First-principles data

1. elementary step SiCl3* + * → SiCl2* + Cl* on TaSi2(10-12) with Si termination: harmonic transition-state theory on optB88-vdW//rev-vdW-DF2 (remark: the same calculation in rev-vdW-DF2 missed its lab check on barriers) log10 of the forward rate constant in s⁻¹ (200 °C) 9.7, log10 of the forward rate constant in s⁻¹ (300 °C) 10.2, log10 of the forward rate constant in s⁻¹ (400 °C) 10.5, log10 of the backward rate constant in s⁻¹ (300 °C, per site at unit coverages) 8.4
2. underdense amorphous InGaZnO4 of density 5.53 g/cm³, O atom (neighbours Ga at 1.83 Å (which has 4 O), Zn at 2.05 Å (5 O), Zn at 2.20 Å (5 O), In at 2.27 Å (6 O); 3.55 Å from the defect) at an O vacancy (charge +2; the missing O was bonded to 1 In, 2 Ga and 1 Zn; nearest metals In at 2.4 Å, Ga at 2.5 Å, Zn at 2.5 Å, Ga at 2.7 Å and Ga at 3.3 Å): HSE06 on r2SCAN geometries (remark: such values missed their lab check; a learned potential made the glass) quadrupole coupling C_Q of ¹⁷O -3.63 MHz, field-gradient asymmetry η 0.32
3. adsorbate-free Au(111) surface, ordered monolayer of the thiol C8H18S (R-SH → RS* + ½ H2, R = octyl), molecular coverage 4.58 nm⁻², 1 per periodic cell: BEEF-vdW on rev-vdW-DF2 geometries (remark: this kind of calculation missed its lab check; without the metal adatoms that real thiolates bind; such changes were mostly too negative; without the herringbone reconstruction) change in work function on coating -1.22 eV
4. gaseous ScBr: ωB97M-V//PBE0-D3(BJ) (remark: spin-contaminated; a ground state's spin is unsure) energy of the triplet relative to the singlet 4.6 kJ/mol
5. substitutional Nb on the Li site at the 180° (11-20) domain wall of LiTaO3 (R3c), Y wall, defect charged +4, at (0.25, 0.25, 0.25) of the rhombohedral cell of the unpolarized parent, 81 Å² of wall for each defect: HSE06 on r2SCAN+rVV10 geometries (remark: not checked against measurements; the periodic cell distorts the wall's potential step; uncorrected for its images' field, which can attract the wall) binding energy to the wall (positive if they attract) 0.047 eV, size of its energy difference between the two domains 0.000 eV
6. amorphous Si3N4 with NH2 and NH surface densities of 4.3 and 4.3 nm⁻², respectively, surface N atom (bonded to 3 Si; 3.7 Å below the adsorbate-free surface's top heavy atom) beside intact adsorbed Zr(NMe2)4, surface concentration Γ = 0.86 nm⁻²: PBEsol ΔSCF on r2SCAN+rVV10 geometries (remark: its lab check passed, but had no case like this; one small patch, and a learned potential made the glass; the surface is metastable, as it has a lower form; partly dissociated, with a bond stretched by over 18%; a bond of the surface opens) core-level N 1s binding energy (from the vacuum level of the adsorbate-free surface, calibrated to one measured line) 401.34 eV, core-level N 1s binding-energy shift (relative to the substrate's own line) 0.17 eV
7. SiCl4 adsorbed on α-quartz SiO2(0001) with 9.7 F per nm², coverage 0.70 per nm², intact: RPA+rSE@PBEsol//r2SCAN+rVV10 (remark: not checked against measurements) adsorption energy (negative if bound) -0.26 eV
8. free-standing α-Al2O3(0001) slab (corundum, R-3c) with 8 cation layers, indexing cell: 4.8 × 4.8 × 13.0 Å, adsorbates: none: r2SCAN+rVV10 (remark: not checked against measurements) mean bond length of O bound to 3 cations (at the surface) 1.79 Å, mean Bader charge of O bound to 3 cations (at the surface) -1.65 e
9. the second intermediate in the aqueous cleavage of the Si-O bond of Si(OH)2F-OSi(OH)3 (a cluster model of SiO2) by HF2⁻ with NH4⁺, 3 further explicit waters, etchant at 1 mol/L, its parts already together, associative path; at this point: adduct: ωB97M-V/SMD//B3LYP-D4 Si-O Wiberg bond order (bond to the leaving group) 0.37, intrinsic atomic orbital charge on the central Si 1.98 e, intrinsic atomic orbital charge on the leaving O -0.88 e
10. interstitial hydrogen in amorphous Ga2O3, averaged over sites: DD-PBE0 (remark: a learned potential made the glass; leaves out levels buried in the valence band, so may be too shallow) filled Kohn-Sham level of H relative to the conduction band minimum (charge -1) -4.24 eV
11. Si-terminated bare CoSi2(111) surface (outermost trilayer Si-Co-Si), Si atom (bonded to 2 N and 2 C) of intact adsorbed SiMe2(NMe2)2, surface concentration Γ = 0.91 nm⁻²: RPBE ΔSCF on r2SCAN+rVV10 geometries (remark: its lab check passed, but had no case like this; the hole is probably overscreened in this small cell) core-level Si 2p3/2 binding energy (from the Fermi level, calibrated to one measured line) 102.36 eV, core-level Si 2p3/2 binding-energy shift (relative to the substrate's own line) 2.86 eV
12. the product complex of the gas-phase ligand exchange Rh(acac)(cod) + BH3 → RhH(cod) + BH2OC(CH3)(CHC(CH3)(O)), singlet; acac: acetylacetonate, cod: 1,5-cyclooctadiene: ωB97X-D3(BJ) B-O distance (bond that the reaction forms) 1.44 Å, B-O Mayer bond order (bond that the reaction forms) 1.96